crystal  symmetry  system  theory  remark  result
Ag3AlGa6In2La3  F222  -  r²SCAN  -  average distance d_avg from In to the 4 nearest atoms 2.725 Å
NbMoS2Se2  C2/m  sheet, 2 layers  r2SCAN+D3(BJ)  -  mean density of states in a window of roughly ±0.2 eV centred on E_F 0.482 states/eV per atom
rhombohedral Al4C3  R-3m  Cr substituting for Al (4-fold site), 1 in 36  PBEsol  doubtful: the moment doesn't fit the electron count, so bands are partly filled on this k-mesh  net spin magnetic moment per cell 2.689 μB; largest local magnetic moment (spin contribution) 1.720 μB
Hg4MgSeTe4  Imm2  (100) face, 6.8 Å film  r²SCAN  -  mean NN distance 2.731 Å; separation of the film's two opposite outermost atomic planes 5.014 Å; smallest interatomic separation 2.553 Å
Fe3Ir  -  (100) film, about 8 Å thick ({0001} on the underlying hexagonal axes)  HISS  -  mean density of states in a window of roughly ±0.2 eV centred on E_F 0.224 states/eV per atom; DOS spin polarization near E_F -23.10 %; largest local magnetic moment (spin contribution) 3.339 μB
CuInO6Si2  R3  cadmium replacing copper, 1 in 4  r²SCAN  -  unit-cell parameter a 4.814 Å; cell parameter along the c axis 15.06 Å; average of the 3 shortest interatomic distances from the doping site 2.170 Å; lattice volume change on a per-atom basis 3.047 %
Ca3Ga2Pt4  C2/m  (010) face, 8.5 Å film  SevenNet-l3i5 (machine-learned potential)  -  surface energy per unit area 0.86 J/m²
Ga12Sn3Sb6Te2S  Fmm2  -  PBE0  -  ΔE_mix vs. Fmm2 Ga4SnSb2Te and Fmm2 Ga4SnSb2S 3.852 meV per atom
FeN2  Pnnm  Ni substituting for Fe, 1 in 8  vdW-DF2  -  substitution energy 0.30 eV
BeSeTeZn  R3m  bismuth replacing selenium, 1 in 7  PBEsol  doubtful  net spin magnetic moment per cell 0.325 μB; largest local magnetic moment (spin contribution) 0.049 μB
Al2Au2Y  I4/mmm  (100) face, 6.1 Å film  MACE-MPA-0 (machine-learned potential)  -  surface energy per unit area 1.13 J/m²
Y6FeSn2  P-62m  (10-10) surface, 13.9 Å film  HSE06  doubtful  workfunction 3.10 eV